Calculated properties

PBE run on Al2S3 [R-3c] finished: hole mass (harmonic mean over directions) = 0.721 m_e
TPSS run on Mg6SeSTe4 [No. 143] finished: hole mass (harmonic mean over directions) = 0.518 m_e
PBEsol run on ScInAlN3 [No. 8], -1.2% (001) biaxial strain (remark: doubtful) finished: hole mass (harmonic mean over directions) = 1.106 m_e
LDA run on Bi2FeAlO6 [No. 146], +0.75% (0001) biaxial strain (remark: doubtful) finished: hole mass (harmonic mean over directions) = 5.262 m_e
PBEsol run on cubic perovskite KPbBr3 [No. 221] finished: hole mass (harmonic mean over directions) = 0.126 m_e
PBE+D3(BJ) run on In3GaSe4 [P3m1] finished: hole mass (harmonic mean over directions) = 0.120 m_e, shear modulus (Hill average) = 14.92 GPa, Young's modulus (Hill average) = 37.90 GPa, elastic constant C11 = 67.48 GPa, elastic constant C12 = 21.21 GPa
r2SCAN run on Pb3CdTe4 [No. 74] (remark: doubtful: the gap is so narrow that the bands may be inverted) finished: hole mass (harmonic mean over directions) = 0.277 m_e
PBE run on InAlPAs [No. 25] finished: hole mass (harmonic mean over directions) = 0.189 m_e
PBE run on clinoenstatite (MgSiO3) [No. 14] finished: hole mass (harmonic mean over directions) = 6.910 m_e
LAK run on Al3As2Sb [No. 8] finished: hole mass (harmonic mean over directions) = 0.264 m_e
PBE+D3(BJ) run on monoclinic InSe finished: hole mass (harmonic mean over directions) = 0.230 m_e; vs experimental value: InSe (γ, R3m): hole mass 0.17 m_e (along c, photoluminescence)
PBE run on InGa3N4 [Cm], -1% biaxial strain in the (100) plane finished: hole mass (harmonic mean over directions) = 0.306 m_e, energy relative to the unstrained cell = 2.834 meV/atom, mean in-plane stress, positive in tension = -3.468 GPa
revPBE+D3(BJ) run on Mg2CdZnO4 [No. 6], +0.8% (001) biaxial strain finished: hole mass (harmonic mean over directions) = 0.884 m_e
r2SCAN run on Nb2O5 [No. 55], uniaxially strained by +1% along [010] (remark: doubtful) finished: hole mass (harmonic mean over directions) = 3.828 m_e
PBEsol run on BaSrZr2O6 [No. 25] (remark: doubtful) finished: hole mass (harmonic mean over directions) = 1.396 m_e
PBEsol run on Cd2SeTe [No. 8], -2% (001) biaxial strain (remark: doubtful: the gap is so narrow that the bands may be inverted) finished: hole mass (harmonic mean over directions) = 0.114 m_e